Computed values

antiperovskite K3OBr, S_{O} center, S doping level: 25% by HSE => lattice constant a 5.389 Å, mean distance from the doped site to its 6 nearest neighbours 2.966 Å, change in volume per atom 9.923 %
ScZnGaO4 (Imma), Cd_{Ga} center, 1 out of 4 by r²SCAN => lattice constant a 6.047 Å, lattice constant b 6.151 Å, lattice constant c 8.592 Å, mean distance from the doped site to its 6 nearest neighbours 2.224 Å, change in volume per atom 2.859 %
ZrPd6In (P4/mmm), Sc substituting for Zr, 1 in 4 by r²SCAN => lattice constant a 4.001 Å, lattice constant c 8.010 Å, mean distance from the doped site to its 12 nearest neighbours 2.821 Å, change in volume per atom -0.200 %
CdI2-type tin diselenide, Li_{Sn} center, 1 out of 9 by r2SCAN+rVV10 => lattice constant a 3.867 Å, lattice constant c 5.756 Å, mean distance from the doped site to its 6 nearest neighbours 2.718 Å, change in volume per atom -5.838 %